Task: estimate the r2SCAN+rVV10 result for a surface Sb atom (bonded to 3 Ga; level with the surface's top heavy atom; one of 6 alike) of bare GaSb(110) surface.
Answer: shortest bond length Sb-Ga 2.63 Å and longest bond length Sb-Ga 2.67 Å